r2SCAN meta-GGA run on Si (Fd-3m), interstitial Ru at the 90° Shockley partial, Burgers vector 1/6⟨112⟩, line along ⟨110⟩, glide plane (111), core structure: glide set, with the single-period reconstruction, one defect per 15.4 Å of line (remark: not checked against measurements) finished: bulk defect level (0/-1) above Ev = 0.77 eV